Computed values

With rev-vdW-DF2//PBE0-D3(BJ), we obtain for the gas-phase reaction AlH(CH3)2 → AlH(CH2) + CH4 (remark: the same calculation in ωB97M-V missed its lab check on main-group barriers) an activation enthalpy at 298 K (one step) of 286.5 kJ mol⁻¹.